Compound & Space group & Case & Method & Remark & Result \\
\hline
ordered AlP$_{0.2}$As$_{0.6}$Sb$_{0.2}$ & Imm2 & - & DFT (r2SCAN) & - & calculated smallest valence-to-conduction band gap at the same k-point 1.458 eV \\
Pd$_2$Ni$_5$ & C2/m & - & PET-OMat-S (machine-learned potential) & - & atomic volume 12.2 Å^3/atom \\
sodium chloride & - & film, in (001) orientation,, thickness t ≈ 14 Å & DFT (LDA) & - & CBM depth below vacuum 1.49 eV \\
ScGa$_3$C$_3$(11$\bar{2}$0) & P$\bar{6}$m2 & 8.6 Å thick & DFT (LDA) & - & CBM depth below vacuum 3.90 eV \\
ordered In$_{0.5}$Ga$_{0.5}$Se$_{0.75}$Te$_{0.25}$ & P1 & Br-for-Se substitution (site 1 of 3), at a (100) biaxial strain of +1% (ordered structure's axes), site fraction 1/12 & PBE+D3(BJ) & - & substitution energy 0.57 eV \\
Si$_4$C$_3$Ge & Amm2 & neutral Ge on the C site (site 2 of 2), 32-atom supercell, referenced to the pure elements & PET-OMAD-S (machine-learned potential) & - & ΔE$_f$ 1.16 eV \\
ordered Sn$_{0.25}$Ge$_{0.75}$ & Fmm2 & Ga-for-Sn substitution, sublattice concentration 1/8 & DFT (PBEsol) & - & near-Fermi-level density of states (DOS, window half-width ≈ 0.4 eV) 0.130 states/eV per atom \\
beta-gallium oxide(100) & C2/m & 6.1 Å thick & PBE+D3 & doubtful: it includes the strain energy of another functional's geometry & surface formation energy 0.71 J/m^2 \\
CoCu$_3$(001) & Cmcm & 5.3 Å thick & DFT (r2SCAN) & - & workfunction 4.65 eV \\
Pb2SeTe & R-3m & (11-20) surface, 4.4 Å film & hybrid DFT (HSE06) & - & VBM depth below vacuum 5.07 eV \\
calcium iridate & Cmcm & - & DFT (PBEsol) & doubtful & maximum atom-resolved spin moment 0.172 μ_B \\
Fe3CoPdNi & Amm2 & (010) surface, 5.5 Å film & DFT (r2SCAN) & doubtful: it includes the strain energy of another functional's geometry & surface formation energy 2.24 J/m^2 \\